compound  space group  case  functional  remark  result
Si vacancy on the Si-terminated C49-ZrSi2(130) surface  -  non-reconstructed surface, lowest-γ termination  r2SCAN + transition-state theory with r2SCAN vibrations  this method missed its lab check on pure metals' adatoms; this ideal face wouldn't be stable in equilibrium  log10 of the defect diffusion coefficient along [001] in cm²/s at 300 °C -4.3
quartz (O2Si)  P3221  C_Si–Ge_Si center, charge -1, spin 1/2, about C1 symmetry, nucleus: C with 4 O at 1.32 to 1.42 Å, part of the defect, 2.9 Å from the atom with the most spin  r2SCAN on HSE06 geometries  this charge is never the stable one; in a test radical the isotropic part was over 25% off the all-electron value  A_iso(¹³C) -7.72 MHz; dipolar ¹³C hyperfine coupling constant T (A∥ = a_iso + 2T) 1.51 MHz